DFT results

Calculations on melt-quenched amorphous (HfO2)0.71(Sc2O3)0.29 with r²SCAN+rVV10 (remark: a learned potential made the glass) yield a ρ of 7.29 g cm⁻³.

Calculations on a-Ta77Si23 with r²SCAN (remark: a learned potential made the glass) yield a ρ of 14.0 g cm⁻³.

Calculations on melt-quenched amorphous Ge34Te16Se50 with r²SCAN+rVV10 (remark: a learned potential made the glass) yield a ⟨Z*⟩ of Ge of 2.35 e, a ⟨Z*⟩ of Se of -1.45 e and a ⟨Z*⟩ of Te of -0.46 e.

Calculations on melt-quenched amorphous (SiO2)0.81(B2O3)0.119(Al2O3)0.071 with r²SCAN with HSE06's shift (remark: a learned potential made the glass) yield a theoretical band gap energy by the Tauc method of 7.535 eV and a n at 633 nm of 1.460.